Calculated properties

harmonic transition-state theory on r2SCAN+rVV10//rev-vdW-DF2 predicts that the reaction Mo((CH3)3CN)2(N(CH3)2)2* → Mo((CH3)3CN)2(N(CH3)2)* + N(CH3)2* on Mo(321) precovered with 16.2 B per nm² (1.67 nm² cell) (remark: the same calculation in rev-vdW-DF2 missed its lab check on clean surfaces' barriers; may be too fast, as any rise to the separated fragments isn't counted) has a log10 γ at 300 °C, γ = reaction probability per gas-surface collision of 0.0.
ωB97X-D3(BJ) predicts that gaseous PMe2(tBu) (name: (tert-butyl)dimethylphosphine) has an E_ZPE of 5.413 eV.
r2SCAN+rVV10 predicts that enol Hacac on the unpassivated copper (110) surface (molecular adsorbate, areal density 0.93 nm⁻²) (remark: this method missed its lab check) has a ΔE_ads (negative means binding) of -1.26 eV.
binary-encounter-Bethe (BEB) theory on G0W0 levels//ωB97X-D3(BJ) gives gaseous HfEtCl3 (name: trichloro(ethyl)hafnium) (remark: not checked against measurements) a total ionisation cross section σ_ion for 100 eV electrons of 19.4 Å², a total ionisation cross section σ_ion for 200 eV electrons of 15.1 Å², a total ionisation cross section σ_ion for 500 eV electrons of 8.68 Å² and a total ionisation cross section σ_ion for 1000 eV electrons of 5.22 Å².
r2SCAN+rVV10//rev-vdW-DF2 predicts that the reaction 5 TiCl4(g) + 16 Si2Cl6(g) → Ti5Si3(s) + 29 SiCl4(g) (remark: this method missed its lab check, putting depositions too far uphill) has a ΔE_el for the reaction of 0.35 eV, a Gibbs free energy change at 200 °C for gaseous reactants and products each at 1 bar of -3.40 eV, a Gibbs free energy change at 300 °C for gaseous reactants and products each at 1 bar of -4.06 eV and a Gibbs free energy change at 400 °C for gaseous reactants and products each at 1 bar of -4.68 eV.
HISS gives an O monovacancy near the interface of ZnO(11-20) capped with amorphous Al2O3 (1.7 Å from interface 1 in a-Al2O3, coordinated by 3 Al) (remark: one site in one model; shallow levels aren't counted; a nearby site is lower; a lower state of another sort isn't counted; a lower structure may be missing) an equilibrium defect charge state across the full band gap of ZnO of 2 e.
ωB97M-V//ωB97X-D3(BJ) predicts that gaseous Fe(CO)3(py)⁻ (anion of: tricarbonyl(pyridine)iron) (remark: spin-contaminated) has a multiplicity of the most stable spin state of 2.
ωB97M-V//r2SCAN+rVV10 predicts that the reaction Sc(HCOO)2* + F* → Sc vacancy + ScF(HCOO)2(g) at a top Sc atom (originally bonded to 6 F) on ScF3 (100) facet at its site of sixfold coordination (1.62 nm² supercell) (remark: not checked against measurements; includes a rearrangement of the surface; the vacancy's form may be peculiar to r2SCAN+rVV10) has a desorption energy of the volatile etch product of 5.12 eV.
harmonic transition-state theory on RPBE//rev-vdW-DF2 gives Al(CH3)Cl2* → AlCl2* + CH3* on Al-terminated NiAl(100) a log10 of the forward rate constant in s⁻¹ at 200 °C of 5.7, a log10 of the forward rate constant in s⁻¹ at 300 °C of 6.8, a log10 of the forward rate constant in s⁻¹ at 400 °C of 7.6, a log10 of the reverse reaction rate per site in s⁻¹ at unit coverages and 300 °C of 6.5 and a log10 γ at 300 °C, γ = reaction probability per gas-surface collision of 0.0.
r2SCAN-D4//ωB97X-D3(BJ) predicts that the gas-phase formation of CoClI and SiH2ClI from CoCl2 and SiH2I2 via ligand exchange (remark: not checked against measurements) has a ΔH‡(298 K) from separated reactants on the quartet surface of 6.2 kJ mol⁻¹.
r2SCAN with half a core hole predicts that an O atom (neighbours Zn at 1.86 Å (which has 3 O), Ga at 1.92 Å (4 O), Zn at 2.14 Å (5 O), In at 2.27 Å (5 O); 3.47 Å from the defect) at an O vacancy (charge +2; the missing O was bonded to 1 In and 2 Zn; nearest metals Zn at 2.6 Å, Zn at 2.7 Å, In at 3.1 Å, Zn at 3.5 Å and Ga at 3.6 Å) in amorphous InGaZnO4 quenched at 270 K/ps (remark: such values missed their lab check; a learned potential made the glass; includes a lasting rearrangement of the glass) has a change in oxygen K-edge X-ray absorption onset energy from that of the same atom without the defect of -0.04 eV and an O K-edge XAS spectral centroid relative to that of the same atom in the absence of the defect of -0.02 eV.
HSE06 gives a substitutional Tc impurity at the In site in indium(III) phosphide (most stable geometry for each charge state) an ε(+1/0) − E_VBM at ΔV/V = -1.5% (hydrostatic) of 0.369 eV, an ε(+1/0) − E_VBM at ΔV/V = +1.5% (hydrostatic) of 0.409 eV, a defect level E(+1/0) − E_v, (001) biaxial strain of -2% of 0.296 eV, a defect level E(+1/0) − E_v, (001) biaxial strain of +2% of 0.292 eV, a thermodynamic transition level ε(+1/0) relative to the valence band maximum, uniaxial stress along [110] giving -1% strain of 0.332 eV and a thermodynamic transition level ε(+1/0) relative to the valence band maximum, uniaxial stress along [110] giving +1% strain of 0.363 eV.
LAK on r2SCAN geometries gives an O atom (bonded to 3 In and 1 Zn; 2.92 Å from the defect) at an O vacancy holding two H (charge +2; as one H on metal and a hydroxyl; the missing O was bonded to 2 In and 2 Zn; nearest metals Zn at 1.9 Å, In at 2.1 Å, Zn at 2.6 Å, In at 3.0 Å and In at 3.6 Å) in amorphous In-Zn oxide (In:Zn = 1:1) (remark: such values missed their lab check; a learned potential made the glass) a ¹⁷O quadrupolar coupling constant C_Q of -3.28 MHz.
r2SCAN gives Pt migration by the vacancy mechanism in TiSi2 in Cmcm (on Si's site, paired with a vacancy of Si, axes a < c < b) a Bader charge on Pt at the saddle point of -1.14 e, a magnetic moment of Pt at the transition state of 0 μ_B, a saddle-point relaxation volume of -1.9 Å3, a shortest Pt-Si interatomic distance at the saddle point of 2.59 Å and a shortest Pt-Ti interatomic distance at the saddle point of 2.61 Å.
HSE06 gives O-site F in amorphous Ga-Zn mixed oxide ([Ga]:[Zn] = 5:1) (remark: a learned potential made the glass; not checked against measurements) a σ of ε(+1/-1) over sites of 0.25 eV.
HSEsol predicts that a complex of a substitutional Mg impurity at the Al site and a substitutional F impurity at the O site in theta-aluminium oxide in C2/m, no. 12 (most stable geometry for each charge state) (remark: not checked against measurements) has a minimum principal component of the elastic dipole tensor for q = 0 (positive = expansive) of 5.0 eV, an intermediate eigenvalue of the elastic dipole tensor in charge state 0 (positive for lattice expansion) of 7.0 eV and a largest eigenvalue of the defect force-dipole tensor at charge 0 (positive when the defect expands the lattice) of 9.2 eV.